Simulation summary

r²SCAN predicts that Sr3Fe2N4 [Pnna, No. 52] has a net moment of 0.00 μB per atom.

r2SCAN+U predicts that NbV2O7 [Pa-3] has a calculated whole band gap of the insulating spin of 3.07 eV.